Computed values

crystal & symmetry & functional & result & lab value \\
\hline
tetragonal CrB & I41/amd & DFT (r2SCAN) & crystallographic density Dx 6.33 g/cm3; E_compound − E_competing phases -60 meV atom⁻¹; E_coh 5.26 eV atom⁻¹; electronic DOS g(EF) 0.47 per eV per atom & density 6200 kg/m³ (tetragonal) \\
orthorhombic ScTeI & No. 59 & rev-vdW-DF2 & net magnetization 0.00 Bohr magnetons per atom & - \\